compound  system  functional  remark  onset of the O K-edge absorption (where the cross-section reaches 0.25 Mb) [eV]  centroid of the O K-edge absorption (over 528 to 548 eV) [eV]  peak energy of the O K-edge absorption (1st of 2 peaks) [eV]  peak energy of the O K-edge absorption (2nd of 2 peaks) [eV]
glassy InGaZnO4  mean spectrum of 8 random O atoms, melt-quench model no. 5, without defects, 1 eV smearing, energy calibration from the experimental ZnO peak position  LAK with a full core hole on r²SCAN geometries  such values missed their lab check; a learned potential made the glass  532.10  538.48  534.5  538.1